We ran DFT (PBEsol) on LaY2Se3 (Immm) and found that its formation energy per atom is -1.90 eV atom⁻¹.
When a neutral O vacancy defect (site 4 of 4) in ordered Hf0.5Ti0.5O2 (P21, #4) (supercell size: 24 atoms, reference: pure elements) is calculated with vdW-DF (remark: doubtful: it includes the strain energy of another functional's geometry), the ΔEf is 5.44 eV.